Relaxed structures from a DFT study of O on C's site at the Si core of the Frank partial of vacancy type in SiC (P63mc)

They can include metastable forms and reference structures, such as a clean host or a free molecule. Learned potentials proposed many of the starting structures, and made any amorphous part.

The defect in the perfect supercell (C383OSi384, charge -2), relaxed in r2SCAN:
768
Lattice="15.992 -20.1532 0 15.992 20.1532 0 0 0 12.3107" pbc="T T T"
C 16.004 -18.302 0.029
Si 17.788 -17.633 0.018
C 17.77 -15.738 0.003
Si 15.996 -15.119 0.005
C 10.662 -13.229 0.001
C 15.993 -13.231 0.002
Si 14.217 -12.6 0
Si 19.549 -12.596 0
C 10.661 -8.19 0
C 15.991 -8.191 0
C 21.321 -8.189 -0.001
Si 7.105 -7.554 0.001
Si 12.437 -7.56 0
Si 17.767 -7.56 0
Si 23.097 -7.559 0
C 7.1 -5.66 0.005
C 12.435 -5.665 0.004
C 17.765 -5.665 0.004
C 23.094 -5.664 0.004
Si 5.324 -5.029 0.004
Si 10.658 -5.039 0.003
Si 15.989 -5.041 0.003
Si 21.318 -5.04 0.003
Si 26.646 -5.042 0.003
C 10.661 -3.151 0.001
C 15.991 -3.152 0.001
C 21.319 -3.152 0.001
C 26.646 -3.153 0
C 5.321 -3.143 0.005
Si 3.548 -2.491 0
Si 8.885 -2.517 0.001
Si 14.215 -2.521 0
Si 19.543 -2.521 0
Si 24.87 -2.521 0
C 15.994 1.887 -0.001
C 21.322 1.887 -0.001
C 26.65 1.885 -0.001
Si 12.442 2.518 0
Si 17.77 2.518 0
Si 23.098 2.518 0
Si 28.427 2.515 0
C 7.117 4.419 0.001
C 12.441 4.413 0.003
C 17.769 4.413 0.004
C 23.098 4.413 0.004
C 28.428 4.409 0.005
Si 10.664 5.038 0.002
Si 15.992 5.037 0.003
Si 21.322 5.038 0.003
Si 26.652 5.036 0.004
Si 5.343 5.051 0.002
C 10.663 6.926 0
C 15.993 6.925 0.001
C 21.323 6.927 0.001
Si 8.886 7.558 -0.001
Si 14.216 7.555 0
Si 19.547 7.557 0
Si 24.877 7.557 0
C 10.659 11.963 -0.001
C 21.32 11.969 0.002
Si 12.434 12.591 0
Si 17.767 12.594 0.001
C 12.431 14.486 0.004
C 17.761 14.491 0.003
Si 15.1 -17.64 1.54
C 15.105 -15.749 1.543
Si 13.327 -15.121 1.543
Si 18.67 -15.119 1.542
C 13.328 -13.232 1.54
C 18.661 -13.227 1.54
Si 11.551 -12.599 1.539
Si 16.884 -12.6 1.539
C 11.552 -10.704 1.535
C 16.883 -10.704 1.536
C 22.214 -10.699 1.536
Si 7.998 -10.076 1.536
Si 13.328 -10.08 1.536
Si 18.659 -10.079 1.536
C 7.995 -8.187 1.538
C 13.326 -8.191 1.539
C 18.656 -8.19 1.538
C 23.986 -8.189 1.538
Si 9.771 -7.558 1.539
Si 15.102 -7.56 1.539
Si 20.432 -7.559 1.539
Si 25.762 -7.559 1.539
C 9.769 -5.663 1.543
C 15.1 -5.665 1.543
C 20.43 -5.664 1.543
C 25.759 -5.665 1.543
Si 7.992 -5.036 1.542
Si 13.324 -5.04 1.542
Si 18.653 -5.04 1.542
Si 23.982 -5.04 1.542
C 13.326 -3.152 1.54
C 18.655 -3.152 1.54
C 23.983 -3.152 1.54
C 29.309 -3.153 1.54
C 2.615 -3.097 1.539
C 7.995 -3.148 1.54
Si 6.217 -2.511 1.539
Si 11.55 -2.52 1.539
Si 16.879 -2.521 1.539
Si 22.207 -2.521 1.539
Si 27.53 -2.522 1.539
C 6.234 -0.619 1.535
C 11.555 -0.625 1.536
C 16.882 -0.626 1.535
C 22.209 -0.626 1.535
C 27.528 -0.629 1.535
Si 8.006 0.003 1.536
Si 13.331 -0.002 1.536
Si 18.658 -0.002 1.536
Si 23.984 -0.002 1.536
Si 29.299 -0.007 1.536
Si 2.733 0.106 1.532
C 8.006 1.893 1.538
C 13.33 1.887 1.538
C 18.658 1.887 1.538
C 23.986 1.887 1.538
C 29.314 1.882 1.539
C 2.736 1.983 1.539
Si 9.78 2.52 1.539
Si 15.106 2.518 1.539
Si 20.434 2.519 1.539
Si 25.762 2.517 1.539
Si 4.482 2.555 1.539
C 4.471 4.446 1.542
C 9.778 4.415 1.542
C 15.104 4.412 1.542
C 20.433 4.413 1.543
C 25.763 4.411 1.543
Si 8.002 5.041 1.542
Si 13.328 5.036 1.542
Si 18.657 5.037 1.542
Si 23.986 5.037 1.542
C 7.999 6.929 1.539
C 13.328 6.925 1.539
C 18.658 6.926 1.539
C 23.988 6.926 1.54
Si 6.222 7.561 1.539
Si 11.551 7.556 1.539
Si 16.881 7.556 1.539
Si 22.212 7.558 1.539
C 11.551 9.45 1.535
C 16.882 9.451 1.535
C 22.213 9.453 1.535
Si 7.998 10.076 1.536
Si 13.327 10.072 1.536
Si 18.659 10.076 1.536
C 13.323 11.96 1.538
C 18.654 11.965 1.538
Si 15.098 12.587 1.539
Si 20.427 12.604 1.539
C 15.094 14.48 1.543
C 20.417 14.507 1.543
Si 13.318 15.109 1.543
Si 18.635 15.132 1.542
Si 16.787 17.525 1.54
O 16.232 19.183 1.539
C 16.004 -18.303 3.049
Si 17.787 -17.634 3.061
C 17.77 -15.739 3.083
Si 15.996 -15.119 3.08
C 10.662 -13.229 3.079
C 15.993 -13.231 3.078
C 21.329 -13.217 3.083
Si 14.217 -12.6 3.078
Si 19.549 -12.596 3.078
C 8.886 -10.702 3.074
C 14.217 -10.705 3.074
C 19.548 -10.701 3.075
Si 10.663 -10.079 3.075
Si 15.994 -10.08 3.075
Si 21.325 -10.077 3.075
C 10.661 -8.19 3.077
C 15.991 -8.191 3.077
C 21.321 -8.189 3.077
Si 7.105 -7.554 3.077
Si 12.437 -7.559 3.078
Si 17.767 -7.56 3.078
Si 23.097 -7.559 3.078
C 7.1 -5.66 3.08
C 12.435 -5.665 3.081
C 17.765 -5.665 3.082
C 23.094 -5.664 3.082
Si 5.324 -5.029 3.081
Si 10.658 -5.039 3.081
Si 15.989 -5.041 3.081
Si 21.318 -5.04 3.081
Si 26.646 -5.042 3.082
C 10.661 -3.151 3.078
C 15.991 -3.152 3.078
C 21.319 -3.152 3.078
C 26.646 -3.153 3.079
C 5.321 -3.143 3.075
Si 3.547 -2.49 3.077
Si 8.885 -2.517 3.077
Si 14.215 -2.521 3.078
Si 19.543 -2.521 3.078
Si 24.869 -2.521 3.078
C 3.596 -0.609 3.087
C 8.893 -0.623 3.075
C 14.219 -0.626 3.074
C 19.546 -0.626 3.074
C 24.87 -0.627 3.075
C 30.169 -0.626 3.097
Si 5.349 0.011 3.074
Si 10.667 0 3.075
Si 15.994 -0.002 3.075
Si 21.322 -0.001 3.075
Si 26.644 -0.003 3.077
Si 31.947 -0.027 3.087
C 5.351 1.901 3.08
C 10.668 1.888 3.078
C 15.994 1.887 3.077
C 21.322 1.887 3.077
C 26.65 1.885 3.078
Si 7.121 2.525 3.081
Si 12.442 2.518 3.078
Si 17.77 2.518 3.078
Si 23.098 2.518 3.078
Si 28.427 2.515 3.079
C 7.117 4.419 3.083
C 12.44 4.413 3.081
C 17.769 4.413 3.081
C 23.098 4.413 3.082
C 28.428 4.409 3.082
Si 10.664 5.037 3.081
Si 15.992 5.037 3.081
Si 21.322 5.038 3.081
Si 26.652 5.036 3.081
Si 5.343 5.051 3.082
C 10.663 6.926 3.079
C 15.993 6.925 3.078
C 21.323 6.926 3.078
Si 8.886 7.558 3.078
Si 14.216 7.555 3.078
Si 19.547 7.557 3.077
Si 24.877 7.557 3.078
C 14.217 9.45 3.074
C 8.886 9.452 3.075
C 19.548 9.452 3.074
Si 10.662 10.074 3.075
Si 15.993 10.073 3.075
Si 21.324 10.079 3.074
C 10.659 11.963 3.077
C 15.99 11.962 3.078
C 21.32 11.969 3.075
Si 12.434 12.591 3.078
Si 17.767 12.594 3.078
C 12.431 14.486 3.082
C 17.76 14.491 3.083
Si 15.976 15.088 3.092
C 15.965 16.971 3.101
Si 14.19 17.628 3.088
Si 15.108 -17.656 4.608
C 15.107 -15.756 4.616
Si 13.328 -15.123 4.619
Si 18.66 -15.116 4.619
C 13.329 -13.233 4.617
C 18.659 -13.228 4.617
Si 11.552 -12.6 4.617
Si 16.882 -12.6 4.616
C 11.552 -10.705 4.613
C 16.882 -10.705 4.613
C 22.214 -10.699 4.615
Si 7.997 -10.076 4.613
Si 13.329 -10.08 4.614
Si 18.659 -10.079 4.614
C 7.994 -8.188 4.615
C 13.326 -8.191 4.616
C 18.656 -8.19 4.616
C 23.986 -8.189 4.616
Si 9.771 -7.558 4.617
Si 15.102 -7.56 4.617
Si 20.432 -7.559 4.617
Si 25.762 -7.56 4.617
C 9.769 -5.663 4.62
C 15.1 -5.666 4.62
C 20.429 -5.664 4.62
C 25.758 -5.665 4.621
Si 7.992 -5.037 4.619
Si 13.324 -5.041 4.62
Si 18.653 -5.041 4.62
Si 23.982 -5.04 4.62
C 2.665 -3.151 4.615
C 13.326 -3.152 4.617
C 18.655 -3.152 4.617
C 23.982 -3.152 4.618
C 29.303 -3.158 4.624
C 7.994 -3.149 4.616
Si 6.218 -2.512 4.614
Si 11.55 -2.52 4.617
Si 16.879 -2.521 4.616
Si 22.207 -2.521 4.617
Si 27.529 -2.523 4.621
C 0.896 -0.648 4.579
C 6.238 -0.619 4.618
C 11.556 -0.626 4.614
C 16.882 -0.626 4.613
C 22.209 -0.626 4.613
C 27.526 -0.629 4.619
Si 2.679 -0.001 4.596
Si 8.008 0.001 4.617
Si 13.331 -0.002 4.614
Si 18.658 -0.002 4.613
Si 23.984 -0.002 4.614
Si 29.297 -0.002 4.625
C 2.668 1.887 4.61
C 8.006 1.89 4.619
C 13.331 1.887 4.616
C 18.658 1.887 4.616
C 23.986 1.887 4.617
C 29.317 1.884 4.617
Si 4.45 2.522 4.612
Si 9.78 2.52 4.618
Si 15.106 2.518 4.617
Si 20.434 2.519 4.617
Si 25.763 2.518 4.618
C 4.445 4.417 4.617
C 9.777 4.414 4.621
C 15.104 4.412 4.62
C 20.433 4.413 4.62
C 25.763 4.412 4.621
Si 8.001 5.04 4.621
Si 13.328 5.037 4.62
Si 18.657 5.037 4.62
Si 23.986 5.037 4.62
C 7.999 6.928 4.619
C 13.328 6.925 4.617
C 18.658 6.926 4.617
C 23.988 6.926 4.617
Si 6.223 7.561 4.619
Si 11.551 7.555 4.617
Si 16.882 7.556 4.616
Si 22.212 7.558 4.616
C 11.551 9.449 4.613
C 16.883 9.45 4.613
C 22.212 9.453 4.612
Si 7.998 10.076 4.614
Si 13.327 10.072 4.614
Si 18.659 10.076 4.613
C 13.323 11.959 4.617
C 18.656 11.965 4.616
Si 15.098 12.586 4.62
Si 20.433 12.598 4.617
C 15.091 14.477 4.629
C 20.43 14.492 4.62
Si 13.315 15.107 4.623
Si 18.655 15.115 4.62
Si 16.88 17.613 4.619
C 15.997 -18.277 6.149
C 3.554 -0.623 6.149
Si 5.336 0.001 6.149
Si 15.992 20.143 6.142
Si 17.775 -17.639 6.152
C 17.771 -15.744 6.158
Si 15.994 -15.125 6.157
C 10.662 -13.229 6.156
C 15.993 -13.235 6.155
C 21.325 -13.226 6.157
Si 14.217 -12.601 6.155
Si 19.548 -12.598 6.156
C 8.886 -10.702 6.152
C 14.217 -10.706 6.152
C 19.548 -10.703 6.152
Si 10.663 -10.079 6.152
Si 15.993 -10.081 6.152
Si 21.324 -10.077 6.153
C 10.661 -8.19 6.155
C 15.991 -8.192 6.155
C 21.32 -8.189 6.155
Si 7.106 -7.556 6.155
Si 12.437 -7.56 6.155
Si 17.767 -7.56 6.156
Si 23.097 -7.559 6.156
C 7.104 -5.662 6.159
C 12.435 -5.665 6.159
C 17.765 -5.665 6.159
C 23.093 -5.665 6.159
Si 5.328 -5.036 6.158
Si 10.658 -5.04 6.158
Si 15.989 -5.041 6.159
Si 21.317 -5.04 6.159
Si 26.645 -5.042 6.16
C 10.661 -3.151 6.156
C 15.991 -3.152 6.156
C 21.318 -3.152 6.156
C 26.644 -3.154 6.159
C 5.329 -3.147 6.155
Si 3.554 -2.517 6.155
Si 8.885 -2.518 6.155
Si 14.215 -2.521 6.155
Si 19.543 -2.521 6.155
Si 24.869 -2.521 6.157
C 8.895 -0.624 6.155
C 14.219 -0.626 6.152
C 19.545 -0.626 6.152
C 24.87 -0.626 6.154
C 30.206 -0.631 6.151
Si 10.669 -0.001 6.154
Si 15.995 -0.002 6.152
Si 21.321 -0.001 6.152
Si 26.645 -0.002 6.156
C 5.334 1.889 6.154
C 10.668 1.888 6.156
C 15.995 1.887 6.155
C 21.322 1.887 6.155
C 26.653 1.886 6.156
Si 7.112 2.519 6.155
Si 12.442 2.518 6.156
Si 17.77 2.518 6.155
Si 23.098 2.519 6.156
Si 28.431 2.517 6.157
C 7.109 4.414 6.159
C 12.44 4.413 6.159
C 17.769 4.413 6.159
C 23.098 4.413 6.159
C 28.43 4.41 6.16
Si 5.332 5.038 6.158
Si 10.664 5.037 6.159
Si 15.993 5.036 6.159
Si 21.322 5.038 6.159
Si 26.653 5.036 6.159
C 10.664 6.926 6.156
C 15.993 6.925 6.156
C 21.323 6.927 6.156
Si 8.887 7.557 6.156
Si 14.217 7.555 6.155
Si 19.547 7.557 6.155
Si 24.877 7.557 6.155
C 14.217 9.449 6.152
C 8.887 9.451 6.152
C 19.548 9.452 6.152
Si 10.662 10.074 6.153
Si 15.994 10.072 6.153
Si 21.324 10.077 6.152
C 10.659 11.962 6.155
C 15.991 11.96 6.156
C 21.322 11.966 6.155
Si 12.434 12.591 6.156
Si 17.767 12.594 6.156
C 12.429 14.485 6.162
C 17.764 14.489 6.159
Si 15.986 15.108 6.161
C 15.986 16.997 6.157
Si 14.208 17.628 6.156
Si 15.107 -17.644 7.695
C 15.105 -15.749 7.699
Si 13.328 -15.12 7.698
Si 18.659 -15.119 7.697
C 13.328 -13.232 7.695
C 18.659 -13.23 7.695
Si 11.551 -12.599 7.694
Si 16.882 -12.602 7.695
C 11.552 -10.704 7.691
C 16.882 -10.706 7.691
C 22.213 -10.702 7.691
Si 7.998 -10.077 7.691
Si 13.329 -10.081 7.691
Si 18.658 -10.08 7.691
C 7.995 -8.188 7.694
C 13.326 -8.192 7.694
C 18.656 -8.191 7.694
C 23.985 -8.19 7.694
Si 9.772 -7.558 7.695
Si 15.102 -7.56 7.695
Si 20.432 -7.559 7.694
Si 25.761 -7.56 7.694
C 9.77 -5.664 7.698
C 15.1 -5.666 7.698
C 20.429 -5.664 7.698
C 25.757 -5.666 7.698
Si 7.993 -5.037 7.697
Si 13.324 -5.041 7.697
Si 18.653 -5.04 7.697
Si 23.981 -5.041 7.697
C 2.664 -3.151 7.695
C 13.326 -3.152 7.695
C 18.655 -3.152 7.695
C 23.981 -3.153 7.695
C 29.312 -3.155 7.695
C 7.995 -3.149 7.695
Si 6.218 -2.516 7.694
Si 11.55 -2.52 7.694
Si 16.879 -2.521 7.694
Si 22.206 -2.521 7.694
Si 27.535 -2.523 7.694
C 0.89 -0.631 7.69
C 6.223 -0.623 7.691
C 11.558 -0.626 7.691
C 16.882 -0.626 7.691
C 22.208 -0.626 7.691
C 27.541 -0.628 7.691
Si 2.671 -0.002 7.691
Si 8.001 0 7.691
Si 13.332 -0.002 7.691
Si 18.658 -0.002 7.691
Si 23.982 -0.001 7.691
Si 29.319 -0.005 7.691
C 2.667 1.886 7.694
C 8 1.888 7.694
C 13.331 1.887 7.693
C 18.658 1.887 7.693
C 23.987 1.888 7.694
C 29.321 1.883 7.694
Si 4.446 2.518 7.694
Si 9.777 2.518 7.694
Si 15.106 2.518 7.694
Si 20.434 2.519 7.694
Si 25.764 2.518 7.695
C 4.444 4.413 7.698
C 9.775 4.413 7.697
C 15.105 4.412 7.698
C 20.433 4.413 7.698
C 25.764 4.412 7.698
Si 7.997 5.037 7.697
Si 13.328 5.036 7.697
Si 18.657 5.037 7.697
Si 23.987 5.038 7.697
C 7.998 6.926 7.695
C 13.329 6.925 7.695
C 18.658 6.926 7.695
C 23.988 6.926 7.695
Si 6.221 7.557 7.694
Si 11.552 7.556 7.694
Si 16.882 7.555 7.694
Si 22.212 7.558 7.694
C 16.883 9.449 7.691
C 11.552 9.45 7.691
C 22.213 9.452 7.691
Si 7.997 10.075 7.691
Si 13.328 10.072 7.691
Si 18.659 10.075 7.691
C 13.325 11.961 7.694
C 18.657 11.964 7.694
Si 15.101 12.591 7.695
Si 20.433 12.597 7.695
C 15.096 14.485 7.699
C 20.43 14.491 7.698
Si 13.319 15.109 7.698
Si 18.654 15.114 7.697
Si 16.88 17.628 7.695
C 15.998 -18.277 9.239
Si 17.775 -17.639 9.238
C 17.771 -15.745 9.238
Si 15.994 -15.125 9.239
C 10.662 -13.229 9.234
C 15.993 -13.235 9.235
C 21.325 -13.226 9.233
Si 14.217 -12.601 9.234
Si 19.548 -12.597 9.233
C 8.886 -10.702 9.23
C 14.217 -10.706 9.23
C 19.548 -10.703 9.229
Si 10.663 -10.079 9.23
Si 15.994 -10.081 9.23
Si 21.324 -10.077 9.229
C 10.66 -8.19 9.233
C 15.991 -8.192 9.233
C 21.321 -8.189 9.232
Si 7.106 -7.556 9.233
Si 12.437 -7.56 9.233
Si 17.767 -7.56 9.233
Si 23.096 -7.559 9.233
C 7.104 -5.662 9.237
C 12.435 -5.665 9.237
C 17.765 -5.665 9.237
C 23.093 -5.665 9.237
Si 5.328 -5.036 9.237
Si 10.658 -5.04 9.237
Si 15.988 -5.041 9.236
Si 21.317 -5.04 9.236
Si 26.645 -5.042 9.236
C 10.661 -3.151 9.234
C 15.991 -3.152 9.234
C 21.318 -3.152 9.234
C 26.644 -3.154 9.231
C 5.329 -3.148 9.235
Si 3.553 -2.516 9.233
Si 8.885 -2.518 9.233
Si 14.215 -2.521 9.233
Si 19.543 -2.521 9.233
Si 24.869 -2.521 9.232
C 3.554 -0.623 9.231
C 8.895 -0.624 9.226
C 14.219 -0.626 9.23
C 19.545 -0.626 9.229
C 24.871 -0.626 9.227
C 30.206 -0.631 9.231
Si 5.337 0.001 9.233
Si 10.669 -0.001 9.228
Si 15.995 -0.002 9.23
Si 21.321 -0.001 9.23
Si 26.645 -0.003 9.226
C 5.334 1.89 9.233
C 10.668 1.888 9.231
C 15.994 1.887 9.232
C 21.322 1.888 9.232
C 26.653 1.886 9.232
Si 7.112 2.519 9.233
Si 12.443 2.518 9.232
Si 17.77 2.518 9.233
Si 23.098 2.519 9.233
Si 28.431 2.517 9.233
C 7.11 4.414 9.236
C 12.44 4.413 9.236
C 17.769 4.413 9.237
C 23.098 4.413 9.237
C 28.43 4.41 9.237
Si 5.332 5.038 9.237
Si 10.664 5.037 9.235
Si 15.992 5.037 9.236
Si 21.322 5.038 9.236
Si 26.653 5.036 9.237
C 10.664 6.926 9.233
C 15.993 6.925 9.234
C 21.323 6.927 9.234
Si 8.887 7.557 9.232
Si 14.217 7.555 9.233
Si 19.547 7.557 9.233
Si 24.877 7.557 9.233
C 14.217 9.449 9.229
C 8.887 9.451 9.229
C 19.548 9.452 9.229
Si 10.662 10.074 9.23
Si 15.994 10.072 9.229
Si 21.324 10.077 9.23
C 10.659 11.962 9.232
C 15.991 11.96 9.232
C 21.322 11.966 9.233
Si 12.434 12.591 9.232
Si 17.767 12.594 9.233
C 12.429 14.485 9.235
C 17.764 14.489 9.238
Si 15.985 15.108 9.235
C 15.986 16.997 9.233
Si 14.208 17.628 9.233
Si 15.992 20.143 9.24
Si 15.108 -17.656 10.782
C 15.107 -15.756 10.782
Si 13.328 -15.123 10.777
Si 18.66 -15.116 10.776
C 13.329 -13.234 10.773
C 18.659 -13.228 10.772
Si 11.552 -12.6 10.772
Si 16.882 -12.6 10.772
C 11.552 -10.705 10.768
C 16.882 -10.705 10.768
C 22.214 -10.699 10.767
Si 7.997 -10.076 10.769
Si 13.329 -10.08 10.769
Si 18.659 -10.079 10.769
C 7.994 -8.188 10.772
C 13.326 -8.191 10.771
C 18.656 -8.19 10.771
C 23.986 -8.189 10.771
Si 9.771 -7.558 10.773
Si 15.102 -7.56 10.772
Si 20.432 -7.559 10.772
Si 25.762 -7.56 10.772
C 9.769 -5.663 10.776
C 15.1 -5.666 10.776
C 20.429 -5.664 10.776
C 25.758 -5.665 10.775
Si 7.992 -5.037 10.776
Si 13.324 -5.041 10.775
Si 18.653 -5.041 10.775
Si 23.982 -5.04 10.775
C 2.665 -3.151 10.775
C 13.326 -3.152 10.773
C 18.655 -3.152 10.773
C 23.982 -3.152 10.772
C 29.304 -3.158 10.767
C 7.994 -3.149 10.774
Si 6.218 -2.512 10.774
Si 11.55 -2.52 10.772
Si 16.879 -2.521 10.772
Si 22.207 -2.521 10.771
Si 27.53 -2.523 10.768
C 0.897 -0.648 10.802
C 6.239 -0.619 10.763
C 11.556 -0.626 10.768
C 16.882 -0.626 10.768
C 22.209 -0.626 10.768
C 27.527 -0.629 10.762
Si 2.68 -0.001 10.784
Si 8.008 0.001 10.765
Si 13.331 -0.002 10.769
Si 18.658 -0.002 10.769
Si 23.984 -0.002 10.768
Si 29.298 -0.002 10.758
C 2.669 1.887 10.778
C 8.007 1.89 10.769
C 13.331 1.887 10.771
C 18.658 1.887 10.771
C 23.986 1.887 10.771
C 29.317 1.884 10.772
Si 4.45 2.522 10.777
Si 9.78 2.52 10.77
Si 15.106 2.518 10.772
Si 20.434 2.519 10.772
Si 25.763 2.518 10.771
C 4.446 4.417 10.778
C 9.777 4.414 10.774
C 15.104 4.412 10.775
C 20.433 4.413 10.776
C 25.763 4.412 10.776
Si 8.001 5.04 10.773
Si 13.328 5.037 10.774
Si 18.657 5.037 10.775
Si 23.986 5.037 10.775
C 7.999 6.928 10.771
C 13.328 6.925 10.772
C 18.658 6.926 10.773
C 23.988 6.926 10.773
Si 6.223 7.561 10.769
Si 11.551 7.555 10.771
Si 16.882 7.556 10.772
Si 22.212 7.558 10.772
C 11.551 9.449 10.768
C 16.883 9.45 10.768
C 22.212 9.453 10.769
Si 7.998 10.076 10.768
Si 13.327 10.072 10.769
Si 18.659 10.076 10.769
C 13.323 11.959 10.771
C 18.656 11.965 10.772
Si 15.098 12.586 10.769
Si 20.433 12.598 10.772
C 15.091 14.477 10.769
C 20.43 14.492 10.776
Si 13.315 15.107 10.772
Si 18.655 15.115 10.775
Si 16.881 17.613 10.769
C 21.329 -13.217 12.307
C 8.886 -10.702 12.307
C 14.217 -10.705 12.307
C 19.548 -10.701 12.307
Si 10.664 -10.079 12.308
Si 15.994 -10.08 12.308
Si 21.324 -10.077 12.307
C 3.599 -0.61 12.291
C 8.893 -0.623 12.306
C 14.219 -0.626 12.307
C 19.546 -0.626 12.307
C 24.871 -0.627 12.306
C 30.172 -0.625 12.285
Si 5.351 0.01 12.307
Si 10.668 0 12.307
Si 15.994 -0.002 12.308
Si 21.322 -0.001 12.307
Si 26.645 -0.003 12.305
Si 31.953 -0.028 12.299
C 5.351 1.9 12.308
C 10.668 1.889 12.309
Si 7.121 2.525 12.307
C 14.217 9.45 12.307
C 8.886 9.452 12.307
C 19.548 9.452 12.307
Si 10.662 10.074 12.308
Si 15.993 10.073 12.307
Si 21.323 10.079 12.309
C 15.99 11.962 12.309
Si 15.977 15.087 12.304
C 15.966 16.971 12.29
Si 14.191 17.63 12.301
